Calculated properties

GGA-PBEsol predicts that NbVO5 [Ama2] has an energy of mixing from V2O5 and Nb2O5 in the Cc structure of -29.57 meV/atom.